Relaxed structures from a DFT study of Mg on C's site next to N on C's site in C (Fd-3m)

They can include metastable forms, forms that only their symmetry keeps from distorting, and reference structures, such as a clean host or a free molecule. Many lattices were held, and may come from another functional. Learned potentials proposed many of the starting structures, and made any amorphous part.

A supercell with the defect (94 C, 1 Mg and 1 N atoms, charge -1), relaxed in r2SCAN:
96
Lattice="-7.1196 3.5598 3.5598 -7.1196 -5.3397 1.7799 0 1.7799 8.8994" pbc="T T T"
C -4.005 -2.223 1.332
C -2.202 -0.473 1.299
C -4.897 -3.114 2.224
C -3.122 -1.333 2.218
C -1.347 0.448 2.211
C -5.059 0.292 2.376
C -7.569 -4.009 3.109
C -5.789 -2.232 3.113
C -4.032 -0.464 3.132
C -7.554 -0.433 3.123
C -5.804 1.309 3.144
C -2.201 1.367 3.138
C -6.68 -3.115 3.999
C -4.888 -1.356 4.024
C -8.429 -1.301 4.001
C -6.69 0.454 4.037
C -3.121 0.452 4.001
C -8.427 2.194 4.01
C -4.891 2.226 4.006
C -10.081 -2.943 4.167
C -11.09 -2.19 4.929
C -7.554 -2.217 4.898
C -4.007 -2.226 4.895
C -9.341 -0.431 4.904
C -5.781 -0.445 4.901
C -2.227 -0.442 4.887
C -7.561 1.32 4.909
C -4.002 1.338 4.892
C -5.781 3.114 4.891
C -8.432 -3.115 5.811
C -13.792 -1.339 5.78
C -10.244 -1.298 5.821
C -6.674 -1.327 5.789
C -4.894 0.445 5.785
C -1.337 0.445 5.779
C -8.464 0.453 5.798
C -6.679 2.226 5.785
C -3.114 2.226 5.784
C -7.557 -3.996 6.682
C -9.342 -2.215 6.685
C -5.781 -2.214 6.67
C -3.998 -0.461 6.656
C -11.122 -0.425 6.691
C -7.568 -0.438 6.68
C -9.352 1.34 6.677
C -5.784 1.341 6.678
C -2.219 1.33 6.662
C -7.581 3.12 6.657
C -3.122 0.411 7.53
C -6.706 4.006 7.536
C -6.687 -3.085 7.563
C -12.018 -1.331 7.563
C -8.462 -1.325 7.572
C -4.895 -1.333 7.562
C -6.677 0.45 7.569
C -10.244 0.456 7.574
C -8.465 2.229 7.56
C -4.888 2.229 7.566
C -7.557 -2.213 8.438
C -12.909 -0.443 8.443
C -3.976 1.299 8.42
C -5.82 3.144 8.419
C -11.125 -2.225 8.451
C -9.353 -0.439 8.46
C -5.782 -0.442 8.456
C -7.566 1.341 8.454
C -2.966 2.059 9.174
C -8.427 -3.109 9.312
C -10.245 -1.348 9.347
C -6.678 -1.336 9.342
C -8.463 0.441 9.349
C -4.896 0.443 9.345
C -12.015 0.465 9.323
C -10.239 2.217 9.336
C -6.679 2.229 9.353
C -9.321 -2.263 10.204
C -5.782 -2.229 10.229
C -7.584 -0.466 10.239
C -11.156 -0.417 10.204
C -9.348 1.329 10.233
C -7.568 3.113 10.233
Mg -4.009 3.131 10.221
C -5.813 1.304 10.261
N -12.184 -1.176 10.962
C -8.467 -1.349 11.124
C -10.243 0.442 11.137
C -6.707 0.416 11.117
C -8.456 2.219 11.126
C -6.67 3.993 11.118
C -12.93 -0.412 11.986
C -9.316 -0.416 12.047
C -11.121 1.338 12.015
C -9.339 3.105 12.008
C -7.549 4.89 12.003
C -12.002 0.443 12.9
C -10.234 2.227 12.906

A supercell with the defect (94 C, 1 Mg and 1 N atoms, charge -1), relaxed in HSE06:
96
Lattice="-7.1196 3.5598 3.5598 -7.1196 -5.3397 1.7799 0 1.7799 8.8994" pbc="T T T"
C -4.005 -2.223 1.333
C -2.201 -0.474 1.3
C -4.897 -3.114 2.224
C -3.122 -1.333 2.218
C -1.347 0.448 2.212
C -5.061 0.289 2.378
C -7.569 -4.009 3.109
C -5.789 -2.232 3.113
C -4.031 -0.466 3.134
C -7.553 -0.433 3.123
C -5.806 1.31 3.146
C -2.199 1.365 3.139
C -6.68 -3.115 3.999
C -4.889 -1.356 4.025
C -8.428 -1.301 4.002
C -6.69 0.454 4.037
C -3.121 0.451 4.001
C -8.426 2.194 4.01
C -4.891 2.226 4.006
C -10.079 -2.941 4.169
C -11.092 -2.188 4.931
C -7.555 -2.217 4.898
C -4.007 -2.226 4.896
C -9.341 -0.432 4.904
C -5.781 -0.445 4.901
C -2.227 -0.442 4.888
C -7.562 1.32 4.91
C -4.002 1.338 4.893
C -5.781 3.114 4.892
C -8.432 -3.115 5.811
C -13.792 -1.339 5.78
C -10.244 -1.297 5.821
C -6.674 -1.327 5.789
C -4.893 0.445 5.785
C -1.336 0.445 5.779
C -8.464 0.453 5.798
C -6.679 2.226 5.785
C -3.114 2.226 5.784
C -7.557 -3.996 6.682
C -9.342 -2.215 6.684
C -5.781 -2.215 6.67
C -3.998 -0.461 6.656
C -11.123 -0.424 6.692
C -7.568 -0.438 6.68
C -9.353 1.34 6.677
C -5.784 1.341 6.678
C -2.219 1.33 6.662
C -7.581 3.12 6.657
C -3.122 0.411 7.529
C -6.706 4.007 7.536
C -6.687 -3.085 7.562
C -12.018 -1.331 7.564
C -8.462 -1.325 7.571
C -4.894 -1.333 7.561
C -6.677 0.45 7.569
C -10.244 0.456 7.575
C -8.464 2.229 7.56
C -4.887 2.229 7.566
C -7.557 -2.213 8.438
C -12.91 -0.442 8.443
C -3.977 1.297 8.418
C -5.819 3.146 8.42
C -11.125 -2.225 8.451
C -9.353 -0.439 8.46
C -5.782 -0.442 8.456
C -7.566 1.341 8.454
C -2.964 2.057 9.172
C -8.426 -3.109 9.311
C -10.245 -1.348 9.347
C -6.678 -1.336 9.342
C -8.463 0.441 9.349
C -4.896 0.443 9.344
C -12.015 0.465 9.323
C -10.238 2.217 9.336
C -6.678 2.229 9.353
C -9.319 -2.262 10.202
C -5.783 -2.229 10.228
C -7.584 -0.466 10.239
C -11.158 -0.418 10.205
C -9.348 1.329 10.233
C -7.568 3.113 10.233
Mg -4.008 3.13 10.221
C -5.815 1.302 10.26
N -12.186 -1.173 10.959
C -8.467 -1.349 11.123
C -10.243 0.442 11.136
C -6.708 0.415 11.117
C -8.456 2.219 11.126
C -6.669 3.993 11.118
C -12.929 -0.413 11.984
C -9.314 -0.414 12.045
C -11.122 1.339 12.015
C -9.339 3.105 12.008
C -7.55 4.89 12.003
C -12.002 0.443 12.9
C -10.234 2.227 12.906

A supercell with the defect (94 C, 1 Mg and 1 N atoms, charge -1), relaxed in PBEsol:
96
Lattice="-7.1196 3.5598 3.5598 -7.1196 -5.3397 1.7799 0 1.7799 8.8994" pbc="T T T"
C -4.005 -2.223 1.332
C -2.201 -0.474 1.3
C -4.897 -3.114 2.224
C -3.122 -1.333 2.218
C -1.348 0.448 2.211
C -5.064 0.287 2.381
C -7.57 -4.008 3.109
C -5.789 -2.232 3.112
C -4.03 -0.465 3.133
C -7.552 -0.432 3.122
C -5.805 1.312 3.145
C -2.2 1.365 3.139
C -6.68 -3.115 3.999
C -4.889 -1.356 4.024
C -8.428 -1.3 4.002
C -6.69 0.454 4.038
C -3.121 0.451 4.001
C -8.426 2.193 4.009
C -4.892 2.227 4.006
C -10.075 -2.937 4.172
C -11.093 -2.188 4.931
C -7.555 -2.217 4.897
C -4.006 -2.226 4.896
C -9.341 -0.431 4.904
C -5.781 -0.445 4.901
C -2.227 -0.442 4.888
C -7.562 1.319 4.91
C -4.002 1.338 4.892
C -5.781 3.114 4.892
C -8.432 -3.115 5.811
C -13.793 -1.338 5.78
C -10.244 -1.296 5.821
C -6.675 -1.327 5.788
C -4.894 0.446 5.785
C -1.337 0.445 5.779
C -8.464 0.453 5.798
C -6.679 2.226 5.785
C -3.115 2.226 5.784
C -7.556 -3.996 6.682
C -9.342 -2.215 6.684
C -5.781 -2.215 6.67
C -3.998 -0.462 6.655
C -11.123 -0.424 6.692
C -7.569 -0.438 6.68
C -9.353 1.34 6.678
C -5.784 1.341 6.678
C -2.219 1.33 6.662
C -7.582 3.12 6.657
C -3.122 0.41 7.529
C -6.706 4.007 7.535
C -6.687 -3.084 7.562
C -12.019 -1.331 7.564
C -8.462 -1.325 7.572
C -4.895 -1.333 7.561
C -6.677 0.45 7.569
C -10.244 0.456 7.575
C -8.464 2.229 7.56
C -4.888 2.229 7.566
C -7.556 -2.213 8.437
C -12.91 -0.442 8.443
C -3.978 1.298 8.418
C -5.819 3.145 8.42
C -11.125 -2.225 8.451
C -9.353 -0.439 8.46
C -5.782 -0.442 8.456
C -7.566 1.341 8.454
C -2.962 2.054 9.168
C -8.426 -3.11 9.311
C -10.246 -1.347 9.348
C -6.678 -1.336 9.342
C -8.463 0.441 9.349
C -4.897 0.443 9.344
C -12.015 0.465 9.323
C -10.238 2.217 9.335
C -6.678 2.229 9.353
C -9.32 -2.261 10.203
C -5.783 -2.229 10.228
C -7.585 -0.466 10.238
C -11.157 -0.418 10.205
C -9.348 1.329 10.233
C -7.568 3.113 10.233
Mg -4.004 3.127 10.225
C -5.814 1.303 10.258
N -12.186 -1.174 10.961
C -8.468 -1.349 11.123
C -10.243 0.442 11.136
C -6.708 0.415 11.116
C -8.456 2.219 11.126
C -6.669 3.994 11.118
C -12.929 -0.413 11.985
C -9.314 -0.415 12.044
C -11.121 1.338 12.015
C -9.339 3.105 12.008
C -7.549 4.89 12.003
C -12.002 0.442 12.9
C -10.234 2.227 12.906

A supercell with the defect (94 C, 1 Mg and 1 N atoms, charge -1), relaxed in RPBE:
96
Lattice="-7.1196 3.5598 3.5598 -7.1196 -5.3397 1.7799 0 1.7799 8.8994" pbc="T T T"
C -4.005 -2.223 1.332
C -2.202 -0.474 1.3
C -4.897 -3.114 2.224
C -3.122 -1.332 2.218
C -1.348 0.448 2.211
C -5.062 0.288 2.379
C -7.57 -4.008 3.109
C -5.789 -2.232 3.112
C -4.031 -0.465 3.132
C -7.553 -0.432 3.122
C -5.804 1.311 3.145
C -2.2 1.365 3.139
C -6.68 -3.115 3.999
C -4.889 -1.356 4.024
C -8.428 -1.3 4.002
C -6.69 0.454 4.037
C -3.121 0.451 4.001
C -8.426 2.194 4.01
C -4.892 2.226 4.005
C -10.077 -2.939 4.171
C -11.093 -2.189 4.93
C -7.555 -2.217 4.898
C -4.006 -2.226 4.896
C -9.341 -0.431 4.904
C -5.781 -0.445 4.901
C -2.227 -0.442 4.888
C -7.562 1.32 4.91
C -4.002 1.338 4.892
C -5.781 3.114 4.892
C -8.432 -3.115 5.811
C -13.793 -1.338 5.78
C -10.244 -1.297 5.821
C -6.675 -1.327 5.788
C -4.894 0.445 5.785
C -1.337 0.445 5.779
C -8.464 0.453 5.798
C -6.679 2.226 5.785
C -3.115 2.226 5.784
C -7.556 -3.996 6.682
C -9.342 -2.215 6.684
C -5.781 -2.215 6.67
C -3.998 -0.461 6.655
C -11.123 -0.424 6.692
C -7.569 -0.438 6.68
C -9.353 1.34 6.678
C -5.784 1.341 6.678
C -2.219 1.33 6.662
C -7.582 3.12 6.657
C -3.122 0.411 7.529
C -6.706 4.006 7.536
C -6.687 -3.084 7.562
C -12.019 -1.331 7.564
C -8.462 -1.325 7.571
C -4.895 -1.333 7.561
C -6.677 0.45 7.569
C -10.244 0.456 7.575
C -8.464 2.229 7.56
C -4.888 2.229 7.566
C -7.557 -2.213 8.438
C -12.91 -0.442 8.443
C -3.978 1.298 8.419
C -5.82 3.143 8.419
C -11.125 -2.225 8.451
C -9.353 -0.439 8.46
C -5.782 -0.442 8.456
C -7.566 1.341 8.454
C -2.963 2.055 9.17
C -8.426 -3.11 9.311
C -10.245 -1.347 9.348
C -6.678 -1.336 9.342
C -8.463 0.441 9.349
C -4.896 0.444 9.344
C -12.016 0.465 9.323
C -10.238 2.217 9.335
C -6.678 2.229 9.353
C -9.32 -2.261 10.203
C -5.783 -2.228 10.229
C -7.585 -0.466 10.239
C -11.155 -0.417 10.204
C -9.348 1.329 10.233
C -7.567 3.114 10.233
Mg -4.004 3.127 10.225
C -5.814 1.303 10.259
N -12.184 -1.176 10.962
C -8.468 -1.349 11.123
C -10.243 0.442 11.136
C -6.708 0.416 11.116
C -8.456 2.219 11.126
C -6.669 3.994 11.118
C -12.93 -0.412 11.987
C -9.315 -0.415 12.044
C -11.122 1.338 12.015
C -9.339 3.105 12.008
C -7.55 4.89 12.003
C -12.002 0.443 12.901
C -10.234 2.227 12.906
